Simulation summary

| crystal | symmetry | functional | formation energy per atom [eV atom⁻¹] | experiment |
|---|---|---|---|---|
| RuO2 | P42/mnm | PET-OMat (a learned potential that was trained on PBE), at its own relaxed structure and not DFT's | -1.05 | formation enthalpy = -72.8 kcal/mol, or -1.05 eV/atom (298 K) |